{"compound": "Cd3B2O6", "space_group": "#167", "method": "r2SCAN+rVV10", "hole mass in the heaviest direction [mₑ]": 43.96, "holes' distance to the next band at their edge [eV]": 0.01, "electrons' least distance to the next band, among the states near their edge [eV]": 2.89, "holes' least distance to the next band, among the states near their edge [eV]": 0.00, "distance from the electrons' edge to the other spin's [eV]": 0.00, "distance from the holes' edge to the other spin's [eV]": 0.00}
{"compound": "Sc2YSe3Cl3", "space_group": "#13", "method": "r2SCAN+rVV10", "remark": "or more", "hole mass in the heaviest direction [mₑ]": 50}